* Sc3AgN in Pm-3m: PET-MAD-S 1.6 (machine-learned potential) formation energy from the elements -1.07 eV per atom
* InPd2Sb in P-6m2: DFT (PBEsol) formation energy from the elements -0.46 eV per atom
* Cd3SnSe4 in P4/mmm: LAK (remark: doubtful: it includes the strain energy of another functional's geometry) formation energy from the elements -0.52 eV per atom
* RuCoSi2 in P4/mmm: DFT (PBEsol) formation energy from the elements -0.60 eV per atom